SnV5(PO4)6 in P1 by r²SCAN+U -> electrons per atom (filled shells, Sn 5s) 0.6, band centre from the Fermi level (filled shells, Sn 5s) -10.43 eV, electrons per atom (filled shells, Sn 5p) 0.9, band centre from the Fermi level (filled shells, Sn 5p) -7.89 eV, electrons per atom (filled shells, V 3d) 3.1, band centre from the Fermi level (filled shells, V 3d) -2.25 eV
CsY5Te8 in C2/m by r²SCAN+rVV10 -> electrons per atom (filled shells, Cs 5p) 6.0, band centre from the valence band top (filled shells, Cs 5p) -8.73 eV, electrons per atom (filled shells, Y 4d) 1.8, electrons per atom (filled shells, Te 5s) 1.7, band centre from the valence band top (filled shells, Te 5s) -10.31 eV, electrons per atom (filled shells, Te 5p) 4.7